NbW4Mo2 (Cm), +3% biaxial strain in the (001) plane, other dimensions held
functional: PBEsol
calculated band gap: 0.00 eV

orthorhombic Ba₄Sr₆CoPd (No. 47)
functional: PBEsol+DMFT
calculated band gap: 0.00 eV

rhombohedral Co₃Al₂ (No. 166)
functional: PBEsol+DMFT
calculated band gap: 0.00 eV

tetragonal SrScSb (No. 139)
functional: LDA
calculated band gap: 0.00 eV

rhombohedral Y₅SeP₄ (No. 166), lattice fixed to that of Sc₅SeP₄
functional: r2SCAN
calculated band gap: 0.00 eV

rhombohedral TiNb₃W₃Al (No. 146), [112̄0] axis strained uniaxially by -0.75%
functional: r2SCAN
calculated band gap: 0.00 eV

TiTe2, sheet
functional: r2SCAN+SOC
calculated band gap: 0.00 eV

tetragonal SrRh₄P₃ (No. 123)
functional: r2SCAN
calculated band gap: 0.00 eV